{"formula": "Nb3W5", "sg": "Im-3m", "case": "(001) plane strained biaxially by -3.6%, remaining dimensions unchanged", "xc": "PET-OMat-S (machine-learned potential)", "energy relative to the unstrained cell [meV/atom]": 84.88, "mean in-plane stress, positive in tension [GPa]": -24.59}
{"formula": "PbTi2SnO6", "sg": "Amm2", "case": "-1% uniaxial strain along [100]", "xc": "GGA-PBEsol", "energy relative to the unstrained cell [meV/atom]": 0.395, "uniaxial stress, positive in tension [GPa]": -1.146}
{"formula": "GeBi6Te10", "sg": "R-3m", "case": "(0001) biaxial strain, ε = -1.2%", "xc": "GFN1-xTB (tight binding)", "energy relative to the unstrained cell [meV/atom]": 1.284, "mean in-plane stress, positive in tension [GPa]": -0.592}
{"formula": "simple cubic Si", "case": "(001) biaxial strain, ε = +2.25%", "xc": "AM05", "remark": "doubtful: the k-mesh, or the interpolation on it, may be too coarse", "energy relative to the unstrained cell [meV/atom]": 15.34, "mean in-plane stress, positive in tension [GPa]": 5.886}
{"formula": "Ga5PAs4", "sg": "Imm2", "case": "(001) biaxial strain, ε = +1.5%", "xc": "GFN1-xTB (tight binding)", "energy relative to the unstrained cell [meV/atom]": 2.773, "mean in-plane stress, positive in tension [GPa]": 1.232}
{"formula": "HfZr3O8", "sg": "P1", "case": "(001) biaxial strain, ε = +1.5%", "xc": "MACE-MPA-0 (machine-learned potential)", "energy relative to the unstrained cell [meV/atom]": 6.996, "mean in-plane stress, positive in tension [GPa]": 6.357}
{"formula": "Cd4ZnHgSe5Te", "sg": "Cm", "case": "-3% [001] uniaxial strain", "xc": "r²SCAN", "energy relative to the unstrained cell [meV/atom]": 3.309, "uniaxial stress, positive in tension [GPa]": -1.120}
{"formula": "RhCo2Ni8", "sg": "C2/m", "case": "-2.4% biaxial strain in the (010) plane", "xc": "PET-OMat-S (machine-learned potential)", "energy relative to the unstrained cell [meV/atom]": 10.61, "mean in-plane stress, positive in tension [GPa]": -6.732}
{"formula": "NiMoF6", "sg": "R-3", "case": "-1.2% [0001] uniaxial strain", "xc": "MACE-MPA-0 (machine-learned potential)", "energy relative to the unstrained cell [meV/atom]": 0.381, "uniaxial stress, positive in tension [GPa]": -0.680}
{"formula": "Zr2CrMnCo2", "sg": "Cmcm", "case": "(100) plane strained biaxially by +3%, remaining dimensions unchanged", "xc": "SevenNet-l3i5 (machine-learned potential)", "energy relative to the unstrained cell [meV/atom]": 27.22, "mean in-plane stress, positive in tension [GPa]": 9.305}
{"formula": "CsRbPtH4", "sg": "I-4m2", "case": "uniaxial strain ∥ [100]: +2%, transverse dimensions constant", "xc": "GGA-PBEsol", "energy relative to the unstrained cell [meV/atom]": 0.480, "uniaxial stress, positive in tension [GPa]": 0.349}
{"formula": "SnGeSe2", "sg": "R-3m", "case": "+3% [11-20] uniaxial strain", "xc": "GGA-PBEsol", "energy relative to the unstrained cell [meV/atom]": 4.674, "uniaxial stress, positive in tension [GPa]": 2.141}
{"formula": "In3Al3Se2Te4", "sg": "Cm", "case": "(001) plane strained biaxially by +1%, remaining dimensions unchanged", "xc": "r²SCAN+D3(BJ)", "energy relative to the unstrained cell [meV/atom]": 1.141, "mean in-plane stress, positive in tension [GPa]": 0.581}
{"formula": "Al4Zr2C5", "sg": "R-3m", "case": "+1% [1-100] uniaxial strain", "xc": "SevenNet-0 (machine-learned potential)", "energy relative to the unstrained cell [meV/atom]": 1.013, "uniaxial stress, positive in tension [GPa]": 2.671}
{"formula": "Mo6Ni7", "sg": "R-3m", "case": "uniaxial strain ∥ [1-100]: +3%, transverse dimensions constant", "xc": "PET-OMAD-S (machine-learned potential)", "energy relative to the unstrained cell [meV/atom]": 12.37, "uniaxial stress, positive in tension [GPa]": 10.28}
{"formula": "SrTa4O11", "sg": "P6322", "case": "+1% uniaxial strain along [1-100]", "xc": "MACE-MPA-0 (machine-learned potential)", "energy relative to the unstrained cell [meV/atom]": 0.356, "uniaxial stress, positive in tension [GPa]": 0.875}
{"formula": "TaNb10", "sg": "C2/m", "case": "+1% biaxial strain in the (001) plane", "xc": "PET-OMat-S (machine-learned potential)", "energy relative to the unstrained cell [meV/atom]": 1.033, "mean in-plane stress, positive in tension [GPa]": 0.911}
{"formula": "PdAuAg2Sn6", "sg": "P2", "case": "-1.6% [100] uniaxial strain", "xc": "PET-OMat-S (machine-learned potential)", "remark": "doubtful: it relaxed to a cell whose proportions differ from the given one's by over 8%", "energy relative to the unstrained cell [meV/atom]": 0.430, "uniaxial stress, positive in tension [GPa]": -0.336}
{"formula": "L12 VCo3", "case": "(001) plane strained biaxially by +2.4%, remaining dimensions unchanged", "xc": "PET-OMat-S (machine-learned potential)", "energy relative to the unstrained cell [meV/atom]": 16.66, "mean in-plane stress, positive in tension [GPa]": 9.452}
{"formula": "La7YO12", "sg": "Pm", "case": "(001) biaxial strain, ε = +1.6%", "xc": "PET-OMat-S (machine-learned potential)", "energy relative to the unstrained cell [meV/atom]": 4.325, "mean in-plane stress, positive in tension [GPa]": 2.662}
{"formula": "Ba3Be3As2PH3", "sg": "R3", "case": "+0.8% biaxial strain in the (10-10) plane", "xc": "PET-OMAD-S (machine-learned potential)", "energy relative to the unstrained cell [meV/atom]": 0.844, "mean in-plane stress, positive in tension [GPa]": 0.945}
{"formula": "Ga2Al2NP3", "sg": "Cm", "case": "(100) biaxial strain, ε = -1%", "xc": "GGA-PBEsol", "energy relative to the unstrained cell [meV/atom]": 2.539, "mean in-plane stress, positive in tension [GPa]": -2.373}
{"formula": "purple plague (AuAl2)", "case": "uniaxial strain ∥ [110]: +2%, transverse dimensions constant", "xc": "EAM (force field)", "energy relative to the unstrained cell [meV/atom]": 0.674, "uniaxial stress, positive in tension [GPa]": 0.591}
{"formula": "SrHOCl", "sg": "P6_3mc", "case": "(11-20) biaxial strain, ε = +1.5%", "xc": "MS-PBEl", "energy relative to the unstrained cell [meV/atom]": 1.216, "mean in-plane stress, positive in tension [GPa]": 0.812}